Simulation summary

According to AM05, cubic CHf2Ru6 (Fm-3m) has a DOS near E_F (about ±0.4 eV) of 1.054 states/eV per atom.
According to vdW-DF-cx, a 2D slab of GaInTe2 (remark: doubtful) has a conduction band minimum below the vacuum level of 3.97 eV.
At the PBEsol level, the Ga_In defect in trigonal In2Mg6Rh (P31m) (1 in 12) (remark: doubtful) shows a DOS near E_F (about ±0.4 eV) of 0.375 states/eV per atom.
At the HSE06 level, the Hf_Ti defect in tetragonal Al5RuTi (P4/mmm) (1 in 4) shows a DOS near E_F (about ±0.4 eV) of 0.313 states/eV per atom.
According to vdW-DF3-opt2, tetragonal AsAuO4 (I-4) has a volume per atom of 13.7 Å3/atom.
According to LDA, TiCuNiAl (F-43m) has a reflectance R at λ = 589 nm of 47.75 %, a RI at 589 nm of 3.110, an extinction coefficient at 589 nm of 2.630, a RI at 193 nm of 1.463 and an extinction coefficient at 193 nm of 2.191.
At the TASK level, the orthorhombic AsPdY (100) surface (Pnma) (13.9 Å film) shows a computed band gap of 0.00 eV.
According to r2SCAN, the neutral V_N defect (5-fold site) in monoclinic N5O2Zr5 (C2/m) (36-atom cell, from the pure elements) has a formation energy of 3.65 eV.